Y3C2 [R-3m], -1.6% biaxial strain in the (11-20) plane by DFT-r2SCAN -> volume 20.9 Å³/atom